First-principles data

Crystal	Space group	Method	Mean atomic volume [Å3/atom]
SrAg9Zn2	I41/amd	DFT-PBEsol	18.4
Zr5CSb3	P63/mcm	DFT-r2SCAN	20.0
TmBiPo3	R3m	r²SCAN+rVV10	36.0
Ta3C	R-3m	DFT-r2SCAN	15.0
CaSn4Te5	R-3m	optB86b-vdW	32.3
Ca5ZnO6	C2/m	r²SCAN+rVV10	13.0
Hf8C2O	C2/m	DFT-r2SCAN	17.3
Bi6SeO12	R-3	r²SCAN+rVV10	14.8
Ge5Se6	C2/m	r²SCAN+rVV10	22.3
Ba2CuHgO4	P4/mmm	DFT-r2SCAN	18.2
CuMg3O4	Pm-3m	DFT-r2SCAN	9.2
PtGe2Si21O48	C2	DFT-r2SCAN	13.1